1. polar orthorhombic (Pca21) Hf0.5Zr0.5O2 with Ca on 3.12% of the cation sites and compensating vacancies on 1.56% of the O sites, (111) film at +1% biaxial strain, one quasi-random Zr16Hf15CaO63 cell, uniform polarization reversal with the polar and spacer layers swapping roles: DFT-r2SCAN (remark: the same calculation in r2SCAN+rVV10 missed its lab check; real films switch at far lower fields) theoretical intrinsic coercivity from the steepest slope of the polarization-reversal path, forward 9.9 MV/cm, theoretical intrinsic coercivity from the steepest slope of the polarization-reversal path, backward 10.0 MV/cm
2. H-transfer step from adsorbed CH3CH2CH2CH to the Mo(110) surface, CH3CH2CH2CH* → CH3CH2CH2C* + H*: harmonic transition-state theory on rev-vdW-DF2 (remark: this method missed its lab check on barriers) log10 kf(200 °C) in s⁻¹ 11.1, log10 kf(300 °C) in s⁻¹ 11.6, log10 kf(400 °C) in s⁻¹ 12.0, log10 kb (s⁻¹ per site, unit coverages) at 300 °C 4.9
3. removal of residual Cl from SiO2 via Si–Cl cleavage by HF2⁻(aq) in the cluster model Si(OSiH3)3-Cl, associative pathway, 3 additional explicit waters, etchant concentration 1 mol/L: ωB97M-V/SMD//B3LYP-D4 (remark: this method missed its lab check; the change with temperature is unreliable) activation free energy at 80 °C (largest rise from the reactants or any earlier minimum) 51.3 kJ/mol, log10(k_Eyring/s⁻¹) per bond at 80 °C with 1 mol/L etchant 5.3
4. one Na atom on suspended single-layer 1T-HfS2 with a closest-spaced pair of V_S, one per face: RPBE on r²SCAN+rVV10 geometries (remark: the same calculation in r2SCAN+rVV10 missed its lab check) E_sheet + E_free atom − E_sheet+atom at the most stable site 1.79 eV, saddle-point energy for permeation relative to the free atom 0.56 eV, lowest-energy-site energy with respect to an adatom on the pristine monolayer 0.24 eV, energy relative to an adatom on the pristine sheet at the transition state for passing through 2.59 eV
5. hexagonal La2O3 (space group P-3m1), oxygen monovacancy complexed with a lanthanum monovacancy (V_{O}–V_{La}), most favourable atomic arrangement for each defect charge: DD-r²SCAN (remark: the pair may not be bound; not checked against measurements) lowest diagonal component of the elastic dipole tensor in its principal axes, for charge state -3 and a Fermi level at the valence band edge (positive if it swells the crystal) 9.3 eV, elastic dipole P_mid (intermediate eigenvalue, positive for outward expansion of the crystal), charge -3, EF = VBM 16.0 eV, highest elastic dipole principal value for the defect with charge -3, Fermi level at the top of the valence band (expansion positive) 18.0 eV
6. 180° domain wall on (010) in polar orthorhombic (Pca21) ZrO2, tetragonal arrangement kept, polar layers translated by half a lattice period, biaxial strain -3% across the polar direction: DFT-PBEsol (remark: not checked against measurements) wall energy 296.2 mJ/m², barrier for rigid one-step wall motion, O staying in its cation tetrahedron 21.0 mJ/m², polarization change across the domain wall, O staying in its cation tetrahedron 128.9 μC/cm2
7. TiN(111), with a full layer of O in the places of the next N, after adsorbing 9.7 F per nm², cell area 0.93 nm²: RPBE//r²SCAN+rVV10 (remark: a rebuilt layer, which a real surface needn't reach) work function 6.25 eV, work function change relative to the unmodified surface 0.88 eV
8. substitutional fluorine impurity (F_O) in an amorphous oxide of Ga and Zn in the atomic ratio 2:1, O site with O–Ga bonds of 1.84, 1.86 and 1.87 Å before defect formation, εF at the CBM, μ = ½E(F2) and ½E(O2): HSE06 (relaxed in HSE06) (remark: a learned potential made the glass; not checked against measurements; one site in one model; the ion has left its site, so it's more like an interstitial near a neutral vacancy) E_f (q = -1) 0.71 eV